Simulation summary

BrKO$_{3}$, (11-20)-cut slab, thickness ≈ 12 Å, Se substituted for the outermost O by optB88-vdW → ionization potential 6.04 eV
SnSeS (P1), sheet, 2 layers by DFT (LDA) (remark: doubtful) → ionization potential 6.55 eV